DFT results

- NbRuCa2O7 (Ima2): r2SCAN net spin moment 0.00 μ_B/atom